First-principles data

| crystal | system | method | remark | ¹⁷O NMR quadrupolar coupling parameter C_Q [MHz] |
|---|---|---|---|---|
| amorphous oxide with a metal composition of In:Ga:Zn = 2:1:2 | O atom (bonded to 2 Ga and 2 Zn; to 2 Ga and 1 Zn without the defect; 3.02 Å from the defect) at interstitial H (charge -1; as a hydroxyl; nearest metals Ga at 2.4 Å, Zn at 2.4 Å, Zn at 2.6 Å, Zn at 2.7 Å and Zn at 2.9 Å) | HSE06 on r2SCAN geometries | such values missed their lab check; a learned potential made the glass; metals trap two of the electrons, and in HSE06 such forms are almost never as stable as charge +1; includes a lasting rearrangement of the glass | 4.12 |